Formula	Space group	System	Theory	Remark	Specific surface energy [J m⁻²]
Ta₅Nb₂Co₆	R3̄m	(101̄1) surface, d_slab = 12.6 Å	PBEsol	-	3.24
Cs₅H₄Br	C2/m	(110) surface, d_slab = 13.0 Å	r2SCAN	-	0.22
Sc3Ir2Co	P-3m1	(10-10) surface, 11.6 Å film	HSE06	doubtful: it includes the strain energy of another functional's geometry	2.19
YZr₄N₄	I4/m	(001) surface, d_slab = 4.5 Å	PET-OMAD-S (machine-learned potential)	-	1.48